* Fe3Sb (Pm-3m): r2SCAN lead of parallel spins over the best other order 123 meV per magnetic atom
* rhombohedral CaUO4: r2SCAN density 7.44 g/cm³, energy above competing phases -122 meV/atom, cohesive energy 6.63 eV/atom [measured: density 7.45 g/cm³]